DFT results

r2SCAN meta-GGA gives KSn2P3O12 (space group R-3c) (remark: has imaginary modes; without LO-TO splitting) a highest phonon wavenumber at q = 0 (without LO–TO splitting) of 1220 cm⁻¹.
r2SCAN meta-GGA predicts that Al2Cs2Si3O10 (space group Fdd2) (remark: without LO-TO splitting) has a highest phonon wavenumber at q = 0 (without LO–TO splitting) of 1101 cm⁻¹.